According to transition-state theory on ωB97M-V//r2SCAN+rVV10, the reaction [C4H7O2]* + Mo(CO)6 → [C4H7O2]Mo(CO)5* + CO at a full inhibitor layer of butanoic acid (bound by nPrCOOH + NH2* → C4H7O2* + NH3; 4.3 per nm²) on amorphous Si3N4, surface groups: 4.3 NH2/nm² + 4.3 NH/nm² (1.16 nm² cell, gas at 10 Pa) (remark: not checked against measurements; its edge-sharing tetrahedra may be unusually reactive; one patch of a glass that a learned potential made; the slab has a lower form; with estimated vibrations) has an activation energy for reaction out of the adsorbed state from the Arrhenius equation at 250 °C of 1.33 eV, a log10(k/s⁻¹) from the adsorbed state at 250 °C of -0.6, a log10 of the rate constant of the reverse reaction in s⁻¹ at 250 °C of 6.4 and a log10 γ (γ = reaction probability per collision) at 250 °C of -12.5. According to transition-state theory on r2SCAN+rVV10, the reaction [C5H13O2Si]* + Hf(NEtMe)4 → NEtMe* + [C5H13O2Si]Hf(NEtMe)3* (Hf(NEtMe)4 = tetrakis(ethylmethylamido)hafnium) at a full inhibitor layer of trimethoxy(propyl)silane (bound by Si(nPr)(OMe)3 + H* → SiC5H13O2* + CH4O; 2.5 per nm²) on non-crystalline HfO2 with 6.7 surface OH groups per square nanometer (1.19 nm² cell, gas at 10 Pa) (remark: not checked against measurements; from a constrained structure, not a true saddle; one patch of a glass that a learned potential made; with estimated vibrations) has an activation energy for reaction out of the adsorbed state from the Arrhenius equation at 250 °C of 2.37 eV, a log₁₀ of the Arrhenius prefactor for the surface reaction starting from the adsorbed state, in s⁻¹, at 250 °C of 9.4, a log10(k/s⁻¹) from the adsorbed state at 250 °C of -13.5 and a log10 γ (γ = reaction probability per collision) at 250 °C of -27.8. According to transition-state theory on rev-vdW-DF2//r2SCAN+rVV10, the reaction Hf(NMe2)4 → C8H23HfN4* + H* (by C-H scission; Hf(NMe2)4 = tetrakis(dimethylamido)hafnium) at a full inhibitor layer of acetylacetone (enol) (bound by Hacac → C5H7O2* + ½ H2; 2.7 per nm²) on clean tungsten (110) surface (1.48 nm² cell, gas at 10 Pa) (remark: not checked against measurements; an unconfirmed saddle; with estimated vibrations) has an activation energy for reaction out of the adsorbed state from the Arrhenius equation at 250 °C of 1.63 eV, a log10(k/s⁻¹) from the adsorbed state at 250 °C of -7.2 and a log10 γ (γ = reaction probability per collision) at 250 °C of -21.2. At the transition-state theory on HSE06-D3(BJ)//r2SCAN+rVV10 level, the reaction C4H12NSi* + H2O → C4H13NOSi + H* at a full inhibitor layer of bis(dimethylamino)dimethylsilane (bound by SiMe2(NMe2)2 + H* → SiC4H12N* + C2H7N; 2.1 per nm²) on non-crystalline SiO2 with 4.1 surface OH groups per square nanometer (1.45 nm² cell, gas at 10 Pa) (remark: r2SCAN+rVV10 missed its lab check on layers' densities and losses; one patch of a glass that a learned potential made; the slab has a lower form) shows an activation energy for reaction out of the adsorbed state from the Arrhenius equation at 250 °C of 1.59 eV, a log10(k/s⁻¹) from the adsorbed state at 250 °C of -3.0, a log10 of the rate constant of the reverse reaction in s⁻¹ at 250 °C of 0.6, a log10 of the desorption rate constant of the gaseous product in s⁻¹ at 250 °C of 12.2 and a log10 γ (γ = reaction probability per collision) at 250 °C of -15.0. According to transition-state theory on r2SCAN+rVV10, the reaction Ru(EtCp)2 → C14H17Ru* + H* (by C-H scission, on the surface's metal atoms; Ru(EtCp)2 = bis(ethylcyclopentadienyl)ruthenium) at a full inhibitor layer of butanethiol (bound by BuSH → C4H9S* + ½ H2; 5.6 per nm²), less one molecule per cell, on pristine TiN(100) (1.78 nm² cell, gas at 10 Pa) (remark: not checked against measurements; from a constrained structure, not a true saddle; the inhibitors move aside, over an unknown barrier; the reference layer relaxed to a lower form; with estimated vibrations) has an activation energy for reaction out of the adsorbed state from the Arrhenius equation at 250 °C of 2.74 eV, a log₁₀ of the Arrhenius prefactor for the surface reaction starting from the adsorbed state, in s⁻¹, at 250 °C of 13.5, a log10(k/s⁻¹) from the adsorbed state at 250 °C of -12.9 and a log10 γ (γ = reaction probability per collision) at 250 °C of -26.2. At the transition-state theory on rev-vdW-DF2//r2SCAN+rVV10 level, the reaction Si-H* + SiMe3(NMe2) → Si-SiMe3* + HNMe2 (SiMe3(NMe2) = (dimethylamino)trimethylsilane) on hydrogen-terminated 4H-SiC(0001) surface with one H bonded to each topmost Si (0.98 nm² cell, gas at 10 Pa) (remark: this method missed its lab check on sticking probabilities; on the hexagonally stacked one of this polytype's two terraces) shows an activation energy for reaction out of the adsorbed state from the Arrhenius equation at 250 °C of 2.76 eV, a log10(k/s⁻¹) from the adsorbed state at 250 °C of -16.7, a log10 of the rate constant of the reverse reaction in s⁻¹ at 250 °C of -6.3 and a log10 γ (γ = reaction probability per collision) at 250 °C of -30.3. According to transition-state theory on HSE06-D3(BJ)//r2SCAN+rVV10, the reaction [C4H9O3P]H* + Hf(NMe2)4 → [C4H9O3P]Hf(NMe2)3* + HNMe2 (Hf(NMe2)4 = tetrakis(dimethylamido)hafnium) at a full inhibitor layer of butylphosphonic acid (bound by BuPO3H2 + H* → PC4H10O3* + H2; 5.1 per nm²) on H-terminated Si(100)-(2×1), one H per surface dimer atom (1.18 nm² cell, gas at 10 Pa) (remark: not checked against measurements; from a constrained structure, not a true saddle; with estimated vibrations) has an activation energy for reaction out of the adsorbed state from the Arrhenius equation at 250 °C of 4.66 eV, a log10(k/s⁻¹) from the adsorbed state at 250 °C of -35.0 and a log10 γ (γ = reaction probability per collision) at 250 °C of -47.7. At the transition-state theory on optB88-vdW//r2SCAN+rVV10 level, the reaction Hf(NMe2)4 → C8H23HfN4* + H* (by C-H scission; Hf(NMe2)4 = tetrakis(dimethylamido)hafnium) at a full inhibitor layer of acetic acid (bound by AcOH → C2H3O2* + ½ H2; 7.6 per nm²), less one molecule per cell, on clean ruthenium (0001) surface (1.57 nm² cell, gas at 10 Pa) (remark: not checked against measurements; an unconfirmed saddle; with estimated vibrations) shows an activation energy for reaction out of the adsorbed state from the Arrhenius equation at 250 °C of 0.91 eV, a log10(k/s⁻¹) from the adsorbed state at 250 °C of -0.1 and a log10 γ (γ = reaction probability per collision) at 250 °C of -12.7.